Simulation summary

Compound & Space group & Case & Method & Remark & Result \\
\hline
Na2Pt8P & Amm2 & (051) surface & r2SCAN & - & surface energy 1.38 J/m2 \\
WTeS & P63mc & (11-20) surface & r2SCAN & - & surface energy 0.85 J/m2 \\
KYAu4 & P6/mmm, no. 191 & - & r2SCAN & - & bulk modulus 43 GPa \\
Ce4NiSb4 & P-43m, no. 215 & - & r2SCAN & the magnetic order is undecided & largest atomic moment 0.96 μB; magnetisation 0.16 T; size of the spin polarisation at Fermi level 83 %; lead of parallel spins over the best other order 0.0 meV per magnetic atom \\
Ir6BeGa4Al & P21 & - & r2SCAN & - & shear modulus 92 GPa; Young's modulus 242 GPa \\
Pd4CuAg & P-3m1 & (01-11) surface & r2SCAN & - & surface energy 1.52 J/m2 \\
Cd5Al6O14 & Cmc2_1, no. 36 & - & r2SCAN & - & bulk modulus 123 GPa \\
NaMg11Hf11TiB48 & P6/mmm, no. 191 & - & PBEsol & - & density 6.70 g/cm³; energy above competing phases 52 meV/atom; states at Fermi level 0.11 per eV per atom \\
Cu2SiSe3 & Cmc2_1, no. 36 & - & r2SCAN & - & volume 20.7 Å³/atom \\
HgBe7Te8 & R3m, no. 160 & - & r2SCAN+rVV10 & - & formation energy -0.38 eV/atom \\
Rb5Ba3WSb3O16 & P1, no. 1 & - & r2SCAN & - & volume 19.8 Å³/atom \\
CuPb2Sn & I4/mcm, no. 140 & - & r2SCAN & - & volume 24.9 Å³/atom \\
Hf2TaSi2 & P4/mbm & - & r2SCAN & - & density 11.54 g/cm³; cohesive energy 6.84 eV/atom; states at Fermi level 0.312 per eV per atom \\
BaAg2GeS4 & P3_121, no. 152 & (10-14) face & r2SCAN+rVV10 & - & surface energy 0.56 J/m2 \\
Ta14W14O76Te & R3, no. 146 & - & r2SCAN+rVV10 & - & volume 15.7 Å³/atom \\
ZnAl2SiN4 & Cm, no. 8 & - & HSE06 & - & calculated least direct gap 5.25 eV \\
Ga2Si5O13 & C2/c, no. 15 & - & r2SCAN+rVV10 & - & formation energy -2.69 eV/atom \\
LiAlSn2F12 & P-1, no. 2 & - & r2SCAN & - & bulk modulus 28 GPa \\
LiHg2GaSe4 & Pna2_1, no. 33 & - & r2SCAN & - & volume 26.2 Å³/atom \\
YRu2 & P6_3/mmc, no. 194 & (11-22) face & r2SCAN & - & work function 3.62 eV \\
KSb(PO4)2 & R-3, no. 148 & - & r2SCAN & - & volume 14.0 Å³/atom \\
AgMnTeO6 & C2 & - & r2SCAN+U & the magnetic order is undecided & magnetic moment 0.00 μB/atom \\
Y3Ni13Ru2 & Cmmm & (001) surface & r2SCAN & - & surface energy 2.21 J/m2 \\
LiBe2BO4 & I-42m, no. 121 & - & r2SCAN & - & bulk modulus 206 GPa \\